Computed values

We ran DFT-LDA on the (100) surface of InGaNSb [Pmn21] (9.6 Å film) (remark: doubtful: it includes the strain energy of another functional's geometry) and found that its surface energy is 0.43 J/m2.

We ran r2SCAN+SOC on V$_\text{Cu}$[0] (7-fold site) in Cu$_{8}$AgSe$_{6}$ [R-3] (30-site supercell) and found that its density of states within about 0.4 eV of the Fermi level is 0.600 states/eV per atom.

When the (010) surface of CdHgZnSe3 [Cm] (4.2 Å film) is calculated with GGA-PBEsol, the ionization potential is 5.59 eV.

We ran HSE on a neutral In vacancy (site 5 of 5) in Pd2Ni2AgIn5 [P3m1] (30-atom cell) and found that its density of states within about 0.4 eV of the Fermi level is 0.376 states/eV per atom.

We ran GGA-PBEsol on the (001) surface of BaAs2P [C2/m] (9.0 Å film) and found that its work function is 2.46 eV.

When the (110) surface plane of CuPd$_{2}$V [P4/mmm] (3.8 Å slab) is calculated with PBEsol+SOC, the density of states within about 0.2 eV of the Fermi level is 0.931 states/eV per atom, the largest spin moment on one atom is 1.705 μB and the largest orbital moment on one atom, in size is 0.010 μB.

When V$_\text{Ge}$[0] (site 1 of 3) in Ge$_{3}$Sb$_{2}$Se$_{2}$Te$_{4}$ [Cm] (33-atom supercell, referenced to the pure elements) is calculated with SG4 (remark: doubtful: it includes the strain energy of another functional's geometry), the formation energy is 0.78 eV.

When Sn$_\text{Ga}$ in Ga$_{2}$AgLiS$_{4}$ [I-42m] (substituted fraction x = 1/8) is calculated with r²SCAN (remark: doubtful), the net spin moment of the cell is 0.090 μB and the largest spin moment on one atom is 0.024 μB.

We ran r²SCAN on Ga$_{3}$Co$_{2}$Mn [P4/mmm] and found that its density of states within about 0.4 eV of the Fermi level is 0.479 states/eV per atom, its spin polarisation near the Fermi level is -18.14 % and its largest spin moment on one atom is 3.333 μB.

When NbNaK$_{2}$Se$_{4}$ [I-42m] is calculated with PET-MAD-S 1.6 (machine-learned potential), the shear modulus (Hill average) is 6.08 GPa, the Young's modulus (Hill average) is 16.44 GPa, the elastic constant C11 is 40.55 GPa, the elastic constant C12 is 7.74 GPa, the elastic constant C13 is 7.12 GPa and the elastic constant C33 is 41.42 GPa.

When P$_\text{As}$[0] (next to 1 Ga and 3 In) in Ga$_{2}$In$_{2}$P$_{3}$As [Pm] (32-site supercell) is calculated with HSE12, the computed widest gap near the Fermi level is 1.647 eV and the computed gap between filled and empty levels is 1.647 eV.

When a (100) slab of Rh$_{5}$Nb (around 8 angstroms thick, outermost niobium swapped out for tantalum) is calculated with HSE, the density of states within about 0.2 eV of the Fermi level is 0.853 states/eV per atom.

We ran r²SCAN on the (11-20) surface of HfAuIn [P-6m2] (11.7 Å film) and found that its mean distance to the nearest neighbour is 2.822 Å, its distance between the film's outermost nuclei is 10.15 Å and its shortest distance between two atoms is 2.626 Å.

We ran MS-B86bl on the (100) surface plane of ZnNiRh$_{4}$ [C2/m] (13.0 Å slab) and found that its work function is 4.86 eV.

When Co$_\text{Zn}$ in ZnSc$_{3}$N$_{2}$ [P6$_{3}$/mmc] (substituted fraction x = 1/8) is calculated with HISS (remark: doubtful), the net spin moment of the cell is 0.055 μB.

When As substituting for N (site 6 of 6) in Sc2In3GaN6 [Cm] (1 in 24) is calculated with GGA-PBEsol, the substitution energy is 3.76 eV.

When the (010) surface plane of K$_{2}$CsBr$_{3}$ [Immm] (13.7 Å slab) is calculated with HISS, the ionization potential is 7.02 eV.

When a neutral In vacancy (next to 1 Hg, 2 Se and 3 Te) in In4HgSeTe2 [P2/m] (32-atom cell, from the pure elements) is calculated with HSE (remark: doubtful: it includes the strain energy of another functional's geometry), the formation energy is 0.48 eV.

When Na$_\text{W}$ (site 2 of 2) in monoclinic WO$_{3}$ [P2$_{1}$/c] (substituted fraction x = 1/8) is calculated with DFT-LDA (remark: doubtful: the moment doesn't fit the electron count, so bands are partly filled on this k-mesh), the net spin moment of the cell is 2.412 μB and the largest spin moment on one atom is 1.159 μB.

When Br substituting for Te (next to 3 In) in In3GaTeSe3 [Cm] (1 in 6) is calculated with DFT-LDA (remark: doubtful: it includes the strain energy of another functional's geometry), the substitution energy is -0.38 eV.

When Ga$_\text{Zn}$ in Zn$_{4}$B$_{6}$O$_{13}$ [I-43m] (substituted fraction x = 1/8) is calculated with r²SCAN, the lattice constant a is 7.481 Å, the mean distance from the doped site to its 4 nearest neighbours is 2.038 Å and the change in volume per atom is 0.742 %.

We ran WC on Ga$_{5}$PdLa [P4/mmm] and found that its density of states within about 0.4 eV of the Fermi level is 0.419 states/eV per atom.

When a neutral Se-on-Te antisite (site 2 of 2) in Pt2S2SeTe [Cm] (36-atom cell) is calculated with r2SCAN+rVV10, the mean outward shift of the defect site's first shell of neighbours is -0.015 Å and the largest shift of a host atom is 0.055 Å.

When Hf$_\text{Mo}$ in hexagonal MoTe$_{2}$ (substituted fraction x = 1/8) is calculated with r²SCAN (remark: doubtful), the computed gap between filled and empty levels is 0.058 eV.

When the (100) surface of RuPt4Pd3 [I4/mmm] (3.9 Å film) is calculated with HSE (remark: doubtful: it includes the strain energy of another functional's geometry), the surface energy is 1.96 J/m2.

When the (110) surface plane of GaCoRuGe [F-43m] (10.4 Å slab) is calculated with r2SCAN+rVV10, the density of states within about 0.2 eV of the Fermi level is 0.452 states/eV per atom.

When NiPo [P6$_{3}$/mmc] is calculated with DFT-LDA, the volume is 19.6 Å³/atom.

When AlAu$_{2}$Zr [Fm-3m] is calculated with HSEsol, the mean Fermi velocity is 8.897 10⁵ m/s.

We ran SevenNet-0 (machine-learned potential) on SnInHf$_{4}$ [P4/mcc] (remark: without LO-TO splitting) and found that its highest zone-center phonon is 234 cm-1.

We ran WC on Ni$_{4}$Pt$_{5}$Co [P4/mmm] and found that its density of states within about 0.4 eV of the Fermi level is 1.423 states/eV per atom, its spin polarisation near the Fermi level is -33.76 % and its largest spin moment on one atom is 1.911 μB.

We ran HSE on Li$_\text{Zn}$ (next to 4 S) in Zn$_{2}$Mg$_{2}$S$_{3}$Se [R3m] (substituted fraction x = 1/8) and found that its computed gap between filled and empty levels is 0.000 eV.

We ran MACE-MPA-0 (machine-learned potential) on ScTiSnN [P63mc] and found that its shear modulus (Hill average) is 72.87 GPa, its Young's modulus (Hill average) is 178.3 GPa, its elastic constant C11 is 204.4 GPa, its elastic constant C12 is 67.20 GPa, its elastic constant C13 is 52.65 GPa and its elastic constant C33 is 214.3 GPa.